Simulation summary

According to LAK, a W vacancy in a stack of orthorhombic Hf0.5Zr0.5O2 between W(001) electrodes with 6.0 more O per nm² (in the interfacial atomic layer of the electrode at interface 1, 2 O and 6 W nearest neighbours, areal density 7.5×10¹³ cm⁻²) (remark: one site in one model; includes another atom's leaving its site; includes a wider rearrangement of the stack; far spins add noise; not checked against measurements) has a formation energy at the electrode's Fermi level (against bcc W) of 0.76 eV.